{"compound": "N in-diffusion at Al/Ir-terminated IrAl(110)", "system": "from the most stable adsorbed state of N to its most stable absorbed state at depth ≤ 2.15 Å, at 2.0 atoms/nm²", "method": "r2SCAN+rVV10 + harmonic transition-state theory on rescaled rev-vdW-DF2 geometries and vibrations", "remark": "not checked against measurements", "log₁₀(k/s⁻¹) at 200 °C": -13.2, "log₁₀(k/s⁻¹) at 300 °C": -8.7, "log₁₀(k/s⁻¹) at 400 °C": -5.5}
{"compound": "the gas-phase reaction V(SiH3)Cl3 → VCl3 + SiH3", "method": "PBE0-D3(BJ)", "V-Si bond distance to the departing ligand in the reactant complex [Å]": 2.475, "total WMBO to the leaving ligand": 0.89, "relaxed force constant of the bond that breaks [N/m]": 121, "net charge on the dissociating ligand in the undissociated reactant from Bader analysis [e]": 0.08, "ΔE_elec for dissociation into unrelaxed fragments [kJ mol⁻¹]": 144}